DFT results

r2SCAN run on AlBr₂I (space group C2/m) finished: conduction-band effective mass = 1.05 m0
PBEsol run on Co-Al-Cu compound Co₅AlCu (space group I4mm) finished: heat of formation = -0.03 eV per atom